Simulation summary

formula, space group, case, theory, remark, result
Rh-Cu-Al compound RhCuAl4, #123, -, PET-OMat-S (machine-learned potential), -, lowest Γ-point phonon frequency excluding acoustic modes (imaginary reported as negative) 91.82 cm-1
BN, #42, "ε = -3% along [010], all other strain components zero", rev-vdW-DF2, -, lowest Γ-point phonon frequency excluding acoustic modes (imaginary reported as negative) 737.4 cm-1
indium gallium sulfide InGaS2, #186, same cell size and shape as InGaSe2, PBE+D3(BJ), -, lowest Γ-point phonon frequency excluding acoustic modes (imaginary reported as negative) 14.76 cm-1
L12 ScPd3, -, -, MACE-MPA-0 (machine-learned potential), -, lowest Γ-point phonon frequency excluding acoustic modes (imaginary reported as negative) 124.2 cm-1
TaP, P-6m2, on the lattice of MoP, DFT-PBEsol, -, lowest Γ-point phonon frequency excluding acoustic modes (imaginary reported as negative) 420.2 cm-1
TaNbMoP3, P-6, -, PET-OMAD-S (machine-learned potential), -, lowest Γ-point phonon frequency excluding acoustic modes (imaginary reported as negative) 156.1 cm-1
B1 SiC, -, (001) in-plane biaxial strain of +2%, DFT-PBEsol, -, lowest Γ-point phonon frequency excluding acoustic modes (imaginary reported as negative) 296.1 cm-1
CuSnO2, -, "sheet, +2.25% biaxial strain in its plane", DFT-PBEsol, -, lowest Γ-point phonon frequency excluding acoustic modes (imaginary reported as negative) 149.2 cm-1
gallium aluminum arsenide Ga3AlAs4, #115, -, DFT (LDA), -, lowest Γ-point phonon frequency excluding acoustic modes (imaginary reported as negative) 62.19 cm-1
HfZrO4, Cmmm, "+1.6% uniaxial strain along [001], other dimensions held", DFT-PBEsol, -, "lowest Γ-point phonon frequency excluding acoustic modes (imaginary reported as negative) 105.2 cm-1; direction-averaged optical dielectric constant 4.960; n_avg (long-wavelength limit, mean over directions) 2.227"
Cu2H2OS, #6, (001) in-plane biaxial strain of +0.8%, DFT-PBE, -, lowest Γ-point phonon frequency excluding acoustic modes (imaginary reported as negative) -54.44 cm-1
Fe-Pt-Mn-Ni compound Fe2Pt3MnNi2, #25, -, SevenNet-0 (machine-learned potential), not the ground state, lowest Γ-point phonon frequency excluding acoustic modes (imaginary reported as negative) 41.87 cm-1
NaLiSiH6, F-43m, -0.5% uniaxial strain along [111], PBEsol+D3(BJ), -, lowest Γ-point phonon frequency excluding acoustic modes (imaginary reported as negative) -205.3 cm-1
Al2SeS, -, "isolated sheet, +2% equibiaxial in-plane strain", PET-OMat-S (machine-learned potential), -, lowest Γ-point phonon frequency excluding acoustic modes (imaginary reported as negative) 40.83 cm-1
nickel palladium silicide NiPdSi, #216, same cell size and shape as PtPdSi, DFT-PBE, -, lowest Γ-point phonon frequency excluding acoustic modes (imaginary reported as negative) 157.1 cm-1
ZrS2, -, sheet, MACE-MPA-0 (machine-learned potential), -, lowest Γ-point phonon frequency excluding acoustic modes (imaginary reported as negative) 169.5 cm-1
platinum nickel germanide PtNi3Ge4, #6, -, PET-OMat-S (machine-learned potential), -, lowest Γ-point phonon frequency excluding acoustic modes (imaginary reported as negative) 79.29 cm-1
Ba2SeS, #123, -, MACE-MPA-0+D3(BJ) (machine-learned potential), -, lowest Γ-point phonon frequency excluding acoustic modes (imaginary reported as negative) 57.68 cm-1
hexagonal-diamond Ge, #194, (0001) in-plane biaxial strain of -0.75%, GFN1-xTB (tight binding), -, lowest Γ-point phonon frequency excluding acoustic modes (imaginary reported as negative) 47.20 cm-1
cubic diamond (C), -, (001) in-plane biaxial strain of -1.5%, DFT (LDA), -, lowest Γ-point phonon frequency excluding acoustic modes (imaginary reported as negative) 1359 cm-1
yttrium lutetium chloride YLuCl6, #5, -0.5% uniaxial strain parallel to [100], PBE+D3(BJ), -, lowest Γ-point phonon frequency excluding acoustic modes (imaginary reported as negative) 49.09 cm-1
YRh3C, Pm-3m, +1.5% uniaxial strain along [111], r2SCAN+D3(BJ), -, lowest Γ-point phonon frequency excluding acoustic modes (imaginary reported as negative) 94.46 cm-1
silver copper palladium germanide AgCuPdGe, #216, -, PET-MAD-S 1.6 (machine-learned potential), -, lowest Γ-point phonon frequency excluding acoustic modes (imaginary reported as negative) 109.4 cm-1
Mg2HgO3, P-3m1, -, MACE-MPA-0 (machine-learned potential), -, lowest Γ-point phonon frequency excluding acoustic modes (imaginary reported as negative) 27.47 cm-1
MgSiO3 ilmenite, -, (0001) in-plane biaxial strain of +1.5%, DFT-r2SCAN, -, lowest Γ-point phonon frequency excluding acoustic modes (imaginary reported as negative) 281.7 cm-1
tungsten selenide WSe2, -, isolated sheet, Stillinger-Weber (force field), -, lowest Γ-point phonon frequency excluding acoustic modes (imaginary reported as negative) 173.6 cm-1
magnesium mercury telluride MgHgTe2, #160, -, DFT-PBEsol, -, lowest Γ-point phonon frequency excluding acoustic modes (imaginary reported as negative) 25.80 cm-1
GaAlNP, R3m, -, DFT-r2SCAN, -, lowest Γ-point phonon frequency excluding acoustic modes (imaginary reported as negative) 99.98 cm-1
Sn2SSe, #166, -, MACE-MPA-0 (machine-learned potential), -, lowest Γ-point phonon frequency excluding acoustic modes (imaginary reported as negative) 15.15 cm-1
InAl3O6, R3, -, SevenNet-0 (machine-learned potential), -, lowest Γ-point phonon frequency excluding acoustic modes (imaginary reported as negative) 164.9 cm-1
rutile GeO2, -, +1.5% uniaxial strain parallel to [110], rigid-ion Morse (force field), -, lowest Γ-point phonon frequency excluding acoustic modes (imaginary reported as negative) 218.1 cm-1
InGa3Se2S2, #156, -, r2SCAN+D4, -, lowest Γ-point phonon frequency excluding acoustic modes (imaginary reported as negative) 18.84 cm-1